Calculated properties

intermetallic TmHg₃ [P6₃/mmc, #194] by DFT (r2SCAN) => interband ε2 (3 eV) 9.3, interband ε2 (5 eV) 5.3
ZnGaAl [I4mm] by DFT (r2SCAN) => interband ε2 (0.5 eV) 104, interband ε2 (0.75 eV) 72, interband ε2 (1 eV) 36, interband ε2 (1.25 eV) 29, interband ε2 (1.5 eV) 40, interband ε2 (2 eV) 31
scandium bismuth telluride Sc₄Bi₃Te [Cmmm, #65] by r2SCAN+rVV10 => interband ε2 (3 eV) 14, interband ε2 (5 eV) 7.7
CeB2C2 [P4/mbm] by DFT (r2SCAN) => interband ε2 (3 eV) 6.8, interband ε2 (5 eV) 5.6